Formula	Space group	Case	Functional	Remark	Result
Ag2BeSiSe4	I-4	vacant Se site (Va_Se)	HSE06	-	transition level (+2/0) above E_v 0.69 eV; transition level (+2/0) below E_c 1.75 eV; acceptor level (0/−1) above E_v 2.17 eV; acceptor level (0/−1) below E_c 0.27 eV; double acceptor level (−1/−2) above E_v 2.33 eV; double acceptor level (−1/−2) below E_c 0.11 eV
NdPtGa	Pnma	(001) face, Ga termination above Pt	r2SCAN	-	surface energy γ 1.43 J m⁻²
BaPd2Se4	P21/m	(010) face, a half layer of PdSe2 termination above BaPdSe2	r2SCAN+rVV10	-	outward relaxation of surface Pd atoms relative to the slab center -1.32 angstrom
HfxSn1−xO2 (x = 0.75)	P21/c	random mixed crystal	r2SCAN	-	formation energy -3.28 eV/atom
Ruddlesden-Popper Rb2CdCl4	-	interstitial Cl (Cl_i)	r2SCAN+rVV10 with HSE06 band edges	-	donor level (+1/0) above E_v 1.24 eV; donor level (+1/0) below E_c 3.34 eV; acceptor level (0/−1) above E_v 1.49 eV; acceptor level (0/−1) below E_c 3.09 eV
CaP4O11	P21/c	(10-1) face, a half layer of O termination above a half layer of O and PO, from the bulk band edges	HSE06	-	valence band maximum below the vacuum level 9.82 eV
ordered AgCd0.5Zn1.5GaS4	P1	vacant Zn site (Va_Zn), Wyckoff position 1a (0.49, 0.83, 0.76)	HSE06	further charges may be stable	transition level (+2/0) above E_v 0.43 eV; transition level (+2/0) below E_c 2.23 eV; acceptor level (0/−1) above E_v 0.77 eV; acceptor level (0/−1) below E_c 1.89 eV; double acceptor level (−1/−2) above E_v 0.78 eV; double acceptor level (−1/−2) below E_c 1.89 eV
BaSn5	P6/mmm	(10-10) face, BaSn termination above 2 Sn	r2SCAN	-	work function 2.77 eV
θ-Al2O3	-	Si on the Al site adjacent to N on the O site (Si_Al–N_O)	r2SCAN	-	double donor level (+2/+1) above E_v -0.58 eV; donor level (+1/0) above E_v 0.91 eV
monoclinic HfO2	-	W on the Hf site adjacent to S on the O site (W_Hf–S_O)	HSE06	S_O–W_Hf(+6) may not be converged; the host may rearrange around S_O–W_Hf(+6); a level of S_O–W_Hf may be missing	association energy ((S_O–W_Hf)[+6] formed from S_O[+4] + W_Hf[+2], positive = bound) -1.33 eV
monoclinic Ba2BiSbO6	-	Pb on the Bi site (Pb_Bi)	r2SCAN with HSE06 band edges	further charges may be stable	zero-phonon line (ZPL) for electron capture at q = 0 1.89 eV; reorganization energy for electron capture by the q = 0 defect 0.62 eV; avg. phonon energy (e⁻ capture at q = 0) 68 meV; lower bound to the Huang-Rhys S factor for electron capture at a centre in charge state 0 9.2; classical electron capture barrier ΔE_b (initial charge 0) 0.64 eV; PL peak position for radiative electron capture by the 0 charge state 1.26 eV
MgxZn1−xSiAs2 (x = 0.5)	I-42d	random mixed crystal	r2SCAN	-	mixing energy 8.8 meV atom⁻¹; interaction parameter Ω 0.141 eV per shared site; crystallographic density D_x 4.12 g/cm^3; volume expansion relative to Vegard's rule 0.0 %
Y2MoO6	P42/mnm	(100) face, O termination above 2 O	r2SCAN	-	E_SS − E_V (filled surface states) 0.23 eV; isotropic part of the surface stress tensor (positive for tension) -0.1 N/m
GaAlO3	R32	O vacancy, site 9e at 0.71 0 0.5	DD-RSH-CAM	further charges may be stable	transition level (+2/0) above E_v 4.36 eV; transition level (+2/0) below E_c 3.32 eV; acceptor level (0/−1) above E_v 7.30 eV; acceptor level (0/−1) below E_c 0.38 eV; double acceptor level (−1/−2) above E_v 7.34 eV; double acceptor level (−1/−2) below E_c 0.33 eV
Ag6VF12	R-3	(0001) face, 3 F termination above 3 F and 3 Ag	r2SCAN	-	calculated band gap at the surface 0.14 eV
La3Cu3Bi4	I-43d	neutral vacant Cu site (Va_Cu), μ_Cu at the Cu-rich limit	r2SCAN+rVV10	-	ΔE_f 0.18 eV